compound	case	functional	remark	result
TiN(111) with NH adsorbed at 100% of the lattice positions that the next N atoms would occupy	C atom (in C2H6Al; bonded to 3 H and Al; one of 2 alike) of the adsorbed product of the step N-H* + AlMe3 → N-AlMe2* + CH4, coverage 1.08 × 10¹⁴ cm⁻²	r2SCAN+rVV10	an idealized termination; the product may have lower forms	shortest bond length C-H 1.09 Å; longest bond length C-H 1.10 Å; bond length C-Al 2.01 Å; height above the adsorbate-free surface's top heavy atom 2.7 Å
pristine (001) facet of m-HfO2	C atom (bonded to 3 H and Ga, and to Hf of the surface) of intact adsorbed GaMe3, coverage 0.95 × 10¹⁴ cm⁻²	r2SCAN+rVV10	the surface is metastable, as it has a lower form	shortest bond length C-H 1.09 Å; longest bond length C-H 1.11 Å; bond length C-Ga 2.12 Å; bond length C-Hf (to the surface) 2.50 Å; height above the adsorbate-free surface's top heavy atom 1.3 Å